Simulation summary

Calculations on a (11$\bar{2}$0)-oriented BaZnSiO$_{4}$ surface (P6$_{3}$, No. 173) with DFT (r2SCAN) yield a surface energy of 1.1 J m-2.

Calculations on a (010)-oriented CsSnSe$_{3}$ surface (P$\bar{1}$, No. 2) with r²SCAN+rVV10 yield a surface energy of 0.2 J m-2.

With DFT (r2SCAN), we obtain for a (010)-oriented ordered Ta$_{0.5}$Nb$_{0.5}$O$_{2}$ surface (Cmmm, No. 65) a surface energy of 1.0 J m-2.

Calculations on the (11-2) surface of Sr2InRuO6 (P21/c) with DFT (r2SCAN) yield a surface energy of 1.4 J m-2.

With DFT (r2SCAN), we obtain for a (102)-oriented CuHg$_{2}$BS$_{4}$ surface (I$\bar{4}$, No. 82) a surface energy of 0.3 J m-2.

Calculations on a (01$\bar{1}$2)-oriented RbBS$_{2}$ surface (R$\bar{3}$c, No. 167) with DFT (r2SCAN) yield a surface energy of 0.2 J m-2.

Calculations on a (103)-oriented Rb$_{2}$AgIn$_{7}$ surface (P4mm, No. 99) with DFT (r2SCAN) yield a surface energy of 0.5 J m-2.

Calculations on a (101)-oriented LaCdO surface (P4/nmm, No. 129) with DFT (r2SCAN) yield a surface energy of 0.6 J m-2.

With r²SCAN+U+rVV10, we obtain for a (211)-oriented inverse spinel NiFe$_{2}$O$_{4}$ surface (Imma, No. 74) (remark: may be polar) a surface energy of 1.9 J m-2.

With r²SCAN+rVV10, we obtain for a (210)-oriented LuB$_{12}$ surface (Fm$\bar{3}$m, No. 225) a surface energy of 3.2 J m-2.

Calculations on the (112) surface of CaIrSi3 (I4mm) with DFT (r2SCAN) yield a surface energy of 1.2 J m-2.

With r²SCAN+rVV10, we obtain for the (111) surface of SrSi2 (Pnma) a surface energy of 0.7 J m-2.

With DFT (r2SCAN), we obtain for a (150)-oriented Hf$_{2}$CuSi$_{4}$ surface (Cmcm, No. 63) a surface energy of 1.9 J m-2.

Calculations on a (310)-oriented ZrSn$_{2}$O$_{6}$ surface (Pbcn, No. 60) with DFT (r2SCAN) yield a surface energy of 1.4 J m-2.

Calculations on a (310)-oriented SrMg$_{8}$Al$_{4}$ surface (I4/mmm, No. 139) with DFT (r2SCAN) yield a surface energy of 0.8 J m-2.

With DFT (r2SCAN), we obtain for the (10-1) surface of YGa3N4 (Cm) a surface energy of 1.3 J m-2.